First-principles data

At the DFT (r2SCAN) level, a He interstitial defect (Heᵢ) in NbAl₃ (No. 139) (helium pressure of 1 bar, provided no compound is formed) (remark: not checked against measurements) shows a log₁₀ ceq (dissolved He atoms per host atom, T = 100 °C) of -60.0, a log₁₀ ceq (dissolved He atoms per host atom, T = 400 °C) of -36.3 and a log₁₀ ceq (dissolved He atoms per host atom, T = 800 °C) of -25.2.
According to r2SCAN+rVV10 on rescaled r2SCAN geometries, a He interstitial defect (Heᵢ) in Ni₂Al₃ (No. 164) (helium pressure of 1 bar, provided no compound is formed) (remark: not checked against measurements) has a log₁₀ ceq (dissolved He atoms per host atom, T = 100 °C) of -30.3, a log₁₀ ceq (dissolved He atoms per host atom, T = 400 °C) of -19.9 and a log₁₀ ceq (dissolved He atoms per host atom, T = 800 °C) of -15.0.
At the DFT (r2SCAN) level, the He–vacancy complex in Al (No. 225) (exposed to He at a partial pressure of 1 bar, vacancy population equilibrated, in the absence of compound formation) (remark: not checked against measurements) shows a log₁₀ ceq (dissolved He atoms per host atom, T = 100 °C) of -32.2, a log₁₀ ceq (dissolved He atoms per host atom, T = 400 °C) of -20.5 and a log₁₀ ceq (dissolved He atoms per host atom, T = 800 °C) of -15.0.
At the PBEsol on rescaled r2SCAN geometries level, a He interstitial defect (Heᵢ) in ScAl (No. 221) (helium pressure of 1 bar, provided no compound is formed) (remark: not checked against measurements) shows a log₁₀ ceq (dissolved He atoms per host atom, T = 100 °C) of -44.0, a log₁₀ ceq (dissolved He atoms per host atom, T = 400 °C) of -27.1 and a log₁₀ ceq (dissolved He atoms per host atom, T = 800 °C) of -19.2.